Ge(111), with one H on each top Ge atom, etch step (*Ge)GeHCl2 + HF(g) + H2O(g) → *GeH + GeHCl2F(g) + H2O(g) (HF breaking the last Ge-Ge back bond, with H2O as the proton's relay), 1.25 nm² cell by r2SCAN+rVV10 => change in outward dipole moment per cell after the reaction step and removal of any gaseous product, relative to the surface before the step 0.30 e Å